Calculated properties

## Ti2SnS5 (space group C2/m, monoclinic)
r²SCAN+rVV10 results
theoretical band gap Eg: 0.35 eV